| Crystal | Case | Method | Remark | Result |
|---|---|---|---|---|
| amorphous oxide of In and Ga in the atomic ratio 1:5 | O atom (bonded to 1 In and 2 Ga; 3.72 Å from the defect) at interstitial H (charge -1; as a hydroxyl; nearest metals Ga at 2.5 Å, Ga at 2.6 Å, Ga at 2.8 Å, Ga at 3.0 Å and Ga at 3.2 Å) | LAK on r2SCAN geometries | such values missed their lab check; a learned potential made the glass; metals trap two of the electrons, and in HSE06 such forms are almost never as stable as charge +1; includes a lasting rearrangement of the glass | nuclear quadrupole coupling constant C_Q of ¹⁷O 5.34 MHz |
| amorphous oxide of Ga and Zn in the atomic ratio 1:1 | O atom (bonded to 2 Ga and 1 Zn at 1.86 to 2.01 Å), defect-free, quenched sample 6 | LAK on r2SCAN geometries | such values missed their lab check; a learned potential made the glass | nuclear quadrupole coupling constant C_Q of ¹⁷O 4.49 MHz |
| amorphous In-Ga-Zn oxide (In:Ga:Zn = 3:2:1) | O atom (bonded to 3 In; 2.60 Å from the defect) at interstitial H (charge +1; as a hydroxyl; nearest metals Zn at 2.3 Å, In at 2.4 Å, In at 2.6 Å, In at 2.7 Å and In at 3.5 Å) | LAK on r2SCAN geometries | such values missed their lab check; a learned potential made the glass | nuclear quadrupole coupling constant C_Q of ¹⁷O 5.79 MHz |
| amorphous oxide with a metal composition of In:Ga:Zn = 1:4:1 | O atom (bonded to 1 In and 2 Ga at 1.84 to 2.24 Å), defect-free, quenched sample 8 | r2SCAN with semicore states | such values missed their lab check; a learned potential made the glass | nuclear quadrupole coupling constant C_Q of ¹⁷O 4.16 MHz |
| amorphous oxide of In and Zn in the atomic ratio 5:1 | O atom (bonded to 4 In at 2.12 to 2.39 Å), defect-free, quenched sample 3 | r2SCAN with semicore states | such values missed their lab check; a learned potential made the glass; the sign means little, as η is near 1 | nuclear quadrupole coupling constant C_Q of ¹⁷O 2.66 MHz |
| amorphous oxide of Ga and Zn in the atomic ratio 2:1 | O atom (bonded to 2 Ga and 1 Zn at 1.81 to 1.92 Å), defect-free, quenched sample 5 | r2SCAN with semicore states | such values missed their lab check; a learned potential made the glass | nuclear quadrupole coupling constant C_Q of ¹⁷O 5.32 MHz |
| amorphous oxide with a metal composition of In:Ga:Zn = 2:1:3 | O atom (bonded to 1 In, 1 Ga and 2 Zn at 1.88 to 2.19 Å), defect-free, quenched sample 6 | r2SCAN with semicore states | such values missed their lab check; a learned potential made the glass | nuclear quadrupole coupling constant C_Q of ¹⁷O -2.49 MHz |
| amorphous oxide with a metal composition of In:Ga:Zn = 5:1:3 | O atom (bonded to 3 In and 1 Zn; 2.84 Å from the defect) at an O vacancy holding one H (charge +1; as H on metal; the missing O was bonded to 1 In, 1 Ga and 1 Zn; nearest metals Ga at 1.7 Å, Zn at 1.8 Å, In at 2.3 Å, Zn at 3.4 Å and In at 3.5 Å) | LAK on r2SCAN geometries | such values missed their lab check; a learned potential made the glass; the sign means little, as η is near 1 | nuclear quadrupole coupling constant C_Q of ¹⁷O -2.00 MHz |
| amorphous In2O3 | O atom (bonded to 4 In at 2.07 to 2.49 Å), defect-free, quenched sample 5 | LAK on r2SCAN geometries | such values missed their lab check; a learned potential made the glass | nuclear quadrupole coupling constant C_Q of ¹⁷O -1.22 MHz |
| amorphous oxide of In and Zn in the atomic ratio 1:5 | O atom (neighbours Zn at 1.89 Å (which has 3 O), Zn at 1.94 Å (4 O), Zn at 1.98 Å (4 O), Zn at 2.00 Å (4 O); 3.04 Å from the defect) at an O vacancy (charge +2; the missing O was bonded to 1 In and 3 Zn; nearest metals Zn at 2.4 Å, Zn at 2.5 Å, Zn at 2.7 Å, Zn at 3.1 Å and In at 3.1 Å) | HSE06 on r2SCAN geometries | such values missed their lab check; a learned potential made the glass; includes a lasting rearrangement of the glass | nuclear quadrupole coupling constant C_Q of ¹⁷O 3.12 MHz; ηQ 0.71 |
| amorphous oxide with a metal composition of In:Ga:Zn = 4:1:1 | O atom (bonded to 3 In at 2.12 to 2.21 Å), defect-free, quenched sample 6 | r2SCAN with semicore states | such values missed their lab check; a learned potential made the glass | nuclear quadrupole coupling constant C_Q of ¹⁷O 2.14 MHz |
| amorphous oxide of In and Zn in the atomic ratio 1:2 | O atom (bonded to 2 In and 2 Zn; 3.55 Å from the defect) at an O vacancy holding two H (charge +2; as one H on metal and a hydroxyl; the missing O was bonded to 1 In and 3 Zn; nearest metals Zn at 1.7 Å, In at 1.9 Å, Zn at 2.2 Å, Zn at 2.7 Å and In at 3.3 Å) | r2SCAN | such values missed their lab check; a learned potential made the glass | nuclear quadrupole coupling constant C_Q of ¹⁷O 3.05 MHz; ηQ 0.49 |
| amorphous oxide of In and Zn in the atomic ratio 2:1 | O atom (bonded to 2 In and 2 Zn; 2.95 Å from the defect) at an O vacancy (charge +2; the missing O was bonded to 4 In and 1 Zn; nearest metals Zn at 2.3 Å, In at 2.4 Å, In at 2.4 Å, In at 2.5 Å and In at 2.8 Å) | LAK on r2SCAN geometries | such values missed their lab check; a learned potential made the glass; includes a lasting rearrangement of the glass; the sign means little, as η is near 1 | nuclear quadrupole coupling constant C_Q of ¹⁷O 1.99 MHz |
| amorphous Ga-Zn oxide (Ga:Zn = 5:1) | O atom (bonded to 3 Ga; to 2 Ga and 1 Zn without the defect; 2.47 Å from the defect) at interstitial H (charge -1; as a hydroxyl; nearest metals Ga at 2.4 Å, Ga at 2.5 Å, Ga at 2.9 Å, Ga at 3.0 Å and Ga at 3.2 Å) | HSE06 on r2SCAN geometries | such values missed their lab check; a learned potential made the glass; metals trap two of the electrons; includes a lasting rearrangement of the glass | nuclear quadrupole coupling constant C_Q of ¹⁷O 5.95 MHz |
| amorphous In-Ga oxide (In:Ga = 1:2) | O atom (bonded to 1 In and 2 Ga; 3.11 Å from the defect) at an O vacancy (charge 0; the missing O was bonded to 1 In and 2 Ga; nearest metals Ga at 1.5 Å, In at 1.5 Å, Ga at 2.5 Å, Ga at 3.3 Å and In at 3.4 Å) | r2SCAN | such values missed their lab check; a learned potential made the glass | nuclear quadrupole coupling constant C_Q of ¹⁷O 5.57 MHz; ηQ 0.26 |
| amorphous oxide of In and Ga in the atomic ratio 2:1 | O atom (bonded to 2 In and 1 Ga; 2.99 Å from the defect) at an O vacancy holding one H (charge -1; as H on metal; the missing O was bonded to 4 In; nearest metals In at 2.1 Å, In at 2.2 Å, In at 2.3 Å, In at 2.4 Å and Ga at 2.7 Å) | LAK on r2SCAN geometries | such values missed their lab check; a learned potential made the glass; it may ionize in a larger cell; metals trap two of the electrons, and in HSE06 such forms are almost never as stable as charge +1 | nuclear quadrupole coupling constant C_Q of ¹⁷O 4.33 MHz |
| amorphous In-Ga-Zn oxide (In:Ga:Zn = 2:3:1) | O atom (bonded to 4 In at 2.07 to 2.30 Å), defect-free, quenched sample 4 | r2SCAN with semicore states | such values missed their lab check; a learned potential made the glass | nuclear quadrupole coupling constant C_Q of ¹⁷O -3.37 MHz |
| amorphous oxide of Ga and Zn in the atomic ratio 1:5 | O atom (of a hydroxyl; neighbours Zn at 1.95 Å (which has 4 O), Zn at 2.03 Å (4 O); H at 0.967 Å; 0.97 Å from the defect) at interstitial H (charge -1; as a hydroxyl; nearest metals Zn at 2.5 Å, Zn at 2.5 Å, Zn at 3.3 Å, Zn at 3.4 Å and Zn at 3.6 Å) | LAK on r2SCAN geometries | such values missed their lab check; a learned potential made the glass; it may ionize in a larger cell; metals trap two of the electrons, and in HSE06 such forms are almost never as stable as charge +1; the sign means little, as η is near 1 | nuclear quadrupole coupling constant C_Q of ¹⁷O -6.99 MHz; ηQ 0.99 |
| amorphous In-Zn oxide (In:Zn = 1:1) | O atom (bonded to 3 In and 1 Zn; 3.10 Å from the defect) at an O vacancy holding two H (charge +2; as one H on metal and a hydroxyl; the missing O was bonded to 2 In and 2 Zn; nearest metals Zn at 1.9 Å, In at 2.1 Å, Zn at 2.6 Å, In at 3.0 Å and In at 3.6 Å) | r2SCAN | such values missed their lab check; a learned potential made the glass; the sign means little, as η is near 1 | nuclear quadrupole coupling constant C_Q of ¹⁷O 3.63 MHz; ηQ 0.92 |
| Ga2O3 with an amorphous structure | O atom (bonded to 3 Ga at 1.84 to 2.04 Å) (the lower in coupling of 2 such), defect-free, quenched sample 7 | LAK on r2SCAN geometries | such values missed their lab check; a learned potential made the glass | nuclear quadrupole coupling constant C_Q of ¹⁷O 4.45 MHz |
| amorphous In-Ga-Zn oxide (In:Ga:Zn = 2:1:1) | O atom (bonded to 1 In, 1 Ga and 2 Zn; 2.92 Å from the defect) at an O vacancy (charge 0; the missing O was bonded to 3 In and 1 Zn; nearest metals In at 1.8 Å, Zn at 2.1 Å, In at 2.3 Å, In at 2.3 Å and Ga at 3.3 Å) | LAK on r2SCAN geometries | such values missed their lab check; a learned potential made the glass; the sign means little, as η is near 1 | nuclear quadrupole coupling constant C_Q of ¹⁷O -2.51 MHz |
| amorphous In-Ga-Zn oxide (In:Ga:Zn = 4:2:3) | O atom (bonded to 2 In and 2 Zn; 2.70 Å from the defect) at an O vacancy holding one H (charge -1; as H on metal; the missing O was bonded to 2 In and 2 Zn; nearest metals In at 1.7 Å, In at 2.1 Å, Zn at 2.3 Å, Zn at 2.3 Å and In at 3.2 Å) | HSE06 on r2SCAN geometries | such values missed their lab check; a learned potential made the glass; metals trap two of the electrons, and in HSE06 such forms are almost never as stable as charge +1 | nuclear quadrupole coupling constant C_Q of ¹⁷O 2.84 MHz |
| amorphous In-Ga-Zn oxide (In:Ga:Zn = 1:2:1) | O atom (bonded to 2 Ga and 2 Zn at 1.95 to 2.03 Å), defect-free, quenched sample 8 | LAK on r2SCAN geometries | such values missed their lab check; a learned potential made the glass | nuclear quadrupole coupling constant C_Q of ¹⁷O -2.22 MHz |
| InGaZnO4 with an amorphous structure | O atom (bonded to 2 Ga and 1 Zn; 2.92 Å from the defect) at an O vacancy (charge +2; the missing O was bonded to 4 Zn; nearest metals Zn at 2.3 Å, Zn at 2.4 Å, Zn at 2.4 Å, Zn at 3.3 Å and Zn at 3.4 Å) | HSE06 on r2SCAN geometries | such values missed their lab check; a learned potential made the glass | nuclear quadrupole coupling constant C_Q of ¹⁷O 5.19 MHz |
| amorphous oxide with a metal composition of In:Ga:Zn = 1:3:6 | O atom (bonded to 3 In at 2.09 to 2.28 Å), defect-free, quenched sample 8 | LAK on r2SCAN geometries | such values missed their lab check; a learned potential made the glass | nuclear quadrupole coupling constant C_Q of ¹⁷O 4.95 MHz |